Calculated properties

GaBr2I (P-1), at 2 GPa by DD-r2SCANH -> theoretical min. direct gap 4.755 eV
ScWN3 (Ama2, No. 40), on the lattice of YWN3 by HSE06 -> theoretical min. direct gap 1.996 eV
Rb2SBr4 (I4/mmm, No. 139) by LDA -> theoretical min. direct gap 1.663 eV
InAl5As3P3 (P3m1), -2% biaxial strain in the (0001) plane by TASK -> theoretical min. direct gap 2.457 eV